monoclinic LiUF4 [C2/c] by r2SCAN+U -> magnitude of the U spin magnetic moment with spin-orbit coupling 2.43 μ_B
Rb2Fe2Cl7 [C2/m] by r2SCAN+U+rVV10 -> electron band mass 25.00 m0